Computed values

1. Mn2Ge3O8 (space group R-3m), element: Ge: harmonic phonons (r2SCAN+U+rVV10, with PBEsol+U's Born charges) RMS displacement of Ge along one axis at 0 K (r2SCAN+U) 0.0333 angstrom, RMS displacement of Ge along one axis at 298 K (r2SCAN+U) 0.059 angstrom